Calculated properties

MFM capacitor at 0 V (ferroelectric: Pca21 Hf$_{0.5}$Zr$_{0.5}$O$_2$ (111), both electrodes: Ir (111)), 6 cation planes thick, ordered alloy, fcc Ir strained to fit the film, abrupt single-domain model, polarization counted from cubic fluorite, with 1/2 N added for each outermost cation at its top interface, polarized away from the top interface
functional: TASK on r2SCAN+rVV10 geometries
remark: the same calculation in HSE06 missed its lab check
electron Schottky barrier height with polarization pointing away from the interface: 3.34 eV
electron barrier Φ$_e$ at the interface with positive bound polarization charge: 2.76 eV
Schottky barrier for holes Φ$_{Bp}$ (P away from the contact): 1.97 eV
Φ$_p$ (P pointing toward the interface): 2.55 eV

(0001)-oriented wurtzite-type AlN between Ru(0001) electrodes at zero bias, 8 cation planes thick, hcp Ru strained to fit the film, abrupt single-domain model, with 1/3 N added for each outermost cation at its top interface, polarized away from the top interface
functional: TASK on r2SCAN+rVV10 geometries
remark: the same calculation in HSE06 missed its lab check
electron Schottky barrier height with polarization pointing away from the interface: 3.30 eV
electron barrier Φ$_e$ at the interface with positive bound polarization charge: 4.03 eV
Schottky barrier for holes Φ$_{Bp}$ (P away from the contact): 2.73 eV
Φ$_p$ (P pointing toward the interface): 2.00 eV

shorted capacitor of polar (Pca21) Hf0.5Zr0.5O2 (001) on Ti-ended TiN(111) and under Al(111), 8 cation planes thick, ordered alloy, rock-salt TiN and fcc Al strained to fit the film, abrupt single-domain model, polarization counted from cubic fluorite, polarized toward the top interface
functional: r2SCAN+rVV10
remark: the same calculation in HSE06 missed its lab check; the top electrode is strained by up to 6.9%; an electrode reconstructed
electron Schottky barrier height with polarization pointing away from the interface: 1.04 eV
electron barrier Φ$_e$ at the interface with positive bound polarization charge: 1.74 eV
Schottky barrier for holes Φ$_{Bp}$ (P away from the contact): 3.58 eV
Φ$_p$ (P pointing toward the interface): 2.88 eV

wurtzite-phase AlN(0001) layer between two platinum (111) contacts held at the same potential, 8 cation planes thick, fcc Pt strained to fit the film, abrupt single-domain model, with 1 N removed and 1 O added for each outermost cation at its top interface, polarized toward the top interface
functional: RPBE on r2SCAN+rVV10 geometries
remark: the same calculation in HSE06 missed its lab check; an electrode reconstructed
electron Schottky barrier height with polarization pointing away from the interface: 2.95 eV
electron barrier Φ$_e$ at the interface with positive bound polarization charge: 0.55 eV
Schottky barrier for holes Φ$_{Bp}$ (P away from the contact): 1.30 eV
Φ$_p$ (P pointing toward the interface): 3.70 eV

ferroelectric o-phase (Pca21) Hf$_{0.5}$Zr$_{0.5}$O$_2$ (111) layer between two grounded Ru (0001) contacts, 6 cation planes thick, ordered alloy, hcp Ru strained to fit the film, abrupt single-domain model, polarization counted from cubic fluorite, with Sc in place of all the outermost cations and 1/2 O removed for each outermost cation at its top interface, polarized toward the top interface
functional: LDA on r2SCAN+rVV10 geometries
remark: the same calculation in HSE06 missed its lab check
electron Schottky barrier height with polarization pointing away from the interface: 1.49 eV
electron barrier Φ$_e$ at the interface with positive bound polarization charge: 1.78 eV
Schottky barrier for holes Φ$_{Bp}$ (P away from the contact): 2.45 eV
Φ$_p$ (P pointing toward the interface): 2.16 eV

shorted capacitor of tetragonal (P42/nmc) Hf0.5Zr0.5O2 (100) between RuAl(110) electrodes, 8 cation planes thick, ordered alloy, clamped to the polar phase's lattice, pseudocubic indices, fourfold axis in the plane along the polar phase's long axis, CsCl-type RuAl strained to fit the film, abrupt single-domain model
functional: PBEsol with a finer k-mesh on r2SCAN+rVV10 geometries
remark: the same calculation in HSE06 missed its lab check
Schottky barrier for electrons, averaged over the two electrodes: 1.08 eV
two-interface average hole barrier Φ$_h$: 3.18 eV

hexagonal wurtzite Al$_{0.67}$Sc$_{0.33}$N(0001) slab between the Ti-terminated (111) surfaces of two TiN electrodes shorted together, 8 cation planes, ordered zigzag-chain alloy, strained rock-salt TiN (film lattice), abrupt monodomain, Ta replacing the metal of the top electrode's first plane, P toward the top interface
functional: PBEsol with a finer k-mesh on r2SCAN+rVV10 geometries
remark: the same calculation in HSE06 missed its lab check; the electrode is strained by up to 5.6%
electron Schottky barrier height with polarization pointing away from the interface: 0.49 eV
electron barrier Φ$_e$ at the interface with positive bound polarization charge: 1.34 eV
Schottky barrier for holes Φ$_{Bp}$ (P away from the contact): 2.39 eV
Φ$_p$ (P pointing toward the interface): 1.54 eV

MFM capacitor at 0 V (ferroelectric: Pca21 Hf$_{0.5}$Zr$_{0.5}$O$_2$ (111), both electrodes: Rh (111)), 6 cation planes thick, ordered alloy, fcc Rh strained to fit the film, abrupt single-domain model, polarization counted from cubic fluorite, with 1 O removed for each outermost cation at its top interface, polarized away from the top interface
functional: r2SCAN+rVV10
remark: the same calculation in HSE06 missed its lab check
electron Schottky barrier height with polarization pointing away from the interface: 1.65 eV
electron barrier Φ$_e$ at the interface with positive bound polarization charge: 2.10 eV
Schottky barrier for holes Φ$_{Bp}$ (P away from the contact): 2.94 eV
Φ$_p$ (P pointing toward the interface): 2.48 eV

MFM capacitor at 0 V (ferroelectric: Pca21 Hf$_{0.5}$Zr$_{0.5}$O$_2$ (111), both electrodes: Pt (111)), 6 cation planes thick, ordered alloy, fcc Pt strained to fit the film, abrupt single-domain model, polarization counted from cubic fluorite, with 1/2 O added and 1/2 H added for each outermost cation at its top interface, polarized away from the top interface
functional: PBEsol on r2SCAN+rVV10 geometries
remark: the same calculation in HSE06 missed its lab check; an electrode reconstructed
electron Schottky barrier height with polarization pointing away from the interface: 2.58 eV
electron barrier Φ$_e$ at the interface with positive bound polarization charge: 2.08 eV
Schottky barrier for holes Φ$_{Bp}$ (P away from the contact): 1.44 eV
Φ$_p$ (P pointing toward the interface): 1.94 eV

a shorted capacitor of wurtzite Al0.67Sc0.33N (0001) between Pt(111) electrodes, 8 cation planes thick, ordered alloy with zigzag chains of the rarer cation, fcc Pt strained to fit the film, abrupt single-domain model, with Ti in place of the metal of the electrode's first plane at its top interface, polarized toward the top interface
functional: PBEsol with a finer k-mesh on r2SCAN+rVV10 geometries
remark: the same calculation in HSE06 missed its lab check; an electrode reconstructed
electron Schottky barrier height with polarization pointing away from the interface: 1.40 eV
electron barrier Φ$_e$ at the interface with positive bound polarization charge: 0.61 eV
Schottky barrier for holes Φ$_{Bp}$ (P away from the contact): 1.19 eV
Φ$_p$ (P pointing toward the interface): 1.98 eV

wurtzite-phase Al$_{0.67}$Sc$_{0.33}$N(0001) layer between two molybdenum (110) contacts held at the same potential, 8 cation planes thick, ordered alloy with zigzag chains of the rarer cation, bcc Mo strained to fit the film, single domain, with Y in place of all the outermost cations at its top interface, polarized toward the top interface
functional: RPBE on r2SCAN+rVV10 geometries
remark: the same calculation in HSE06 missed its lab check; an interface reacted
electron Schottky barrier height with polarization pointing away from the interface: 0.90 eV
electron barrier Φ$_e$ at the interface with positive bound polarization charge: 1.53 eV
Schottky barrier for holes Φ$_{Bp}$ (P away from the contact): 2.13 eV
Φ$_p$ (P pointing toward the interface): 1.50 eV

short-circuited TiN(111)/Pca2_1-Hf$_{0.5}$Zr$_{0.5}$O$_2$(001)/TiN(111) heterostructure with each electrode terminated by its Ti plane, t = 8 cation layers, ordered alloy, B1 TiN strain-matched to the film, abrupt monodomain model, P = 0 for cubic fluorite, 1/2 excess O per outermost cation at the top interface, P pointing from top to bottom
functional: PBEsol on r2SCAN+rVV10 geometries
remark: the same calculation in HSE06 missed its lab check; the film became distorted at an interface
electron Schottky barrier height with polarization pointing away from the interface: 0.65 eV
electron barrier Φ$_e$ at the interface with positive bound polarization charge: 0.32 eV